Computed values

Within r²SCAN+rVV10, a (101)-oriented tetragonal Nb$_{5}$Cr$_{4}$Fe surface (No. 123) (thickness t = 9.0 Å) is found to have an E$_{vac}$ − E$_{F}$ of 3.97 eV.
A neutral Pu vacancy in PuNTe (P4/nmm) (24-atom cell, from the pure elements) was studied in rVV10, where its defect formation enthalpy ΔH$_{f}$ equals 7.40 eV.